Simulation summary

1. oxygen interstitial close to the amorphous HfO2/amorphous In2O3 interface, layer: amorphous HfO2, distance from interface 2: 0.3 Å, bonded atoms: 1 Hf + 2 O (charge +2), 3 Hf (charge -2): HISS (remark: one site in one model; a metastable level in HSE06; the same calculation in HSE06 missed its lab check) thermodynamic charge-state transition energy (+2/+1) measured from the valence band top of amorphous In2O3 1.44 eV